[r2SCAN+rVV10] C9H12N2O4 in P21, No. 4: average QTAIM atomic volume of C = 9.6 Å³, average QTAIM atomic volume of H = 4.7 Å³, average QTAIM atomic volume of O = 16.6 Å³, average QTAIM atomic volume of N = 10.3 Å³
[DFT (r2SCAN)] Zr3Nb3Ru10B4 in Amm2: B 2p orbital occupancy per atom = 2.4, centroid of the occupied B 2p PDOS (EF = 0) = -4.23 eV
[DFT (r2SCAN)] CoNi2Pt4Cu in P4mm, No. 99 (remark: metallic, and in good metals electrons carry most of the heat): K/G = 2.42, P-wave velocity VP = 4.70 km s⁻¹, shear sound velocity = 2.43 km s⁻¹, average elastic wave velocity vm = 2.72 km s⁻¹, TD = 342 K, amorphous limit of the lattice thermal conductivity = 0.95 W/m·K
[DFT (r2SCAN)] CmPd3 in Pm-3m, No. 221: CIELAB lightness = 70, CIELAB a* = -3, CIE 1976 b* coordinate = -9, C*ab = 10